First-principles data

Q: What does PET-OMat-S+D3(BJ) (machine-learned potential) give for Ga4TeSeS2 in Pm?
A: The G_Hill is 19.10 GPa, the modulus of elasticity (Hill average) is 47.34 GPa and the Hill-averaged Poisson ratio is 0.239.

Q: What does HSE12s give for IrY8Zn2 (110) in C2/m, monoclinic (9.6 Å film)?
A: The vacuum work function is 3.07 eV.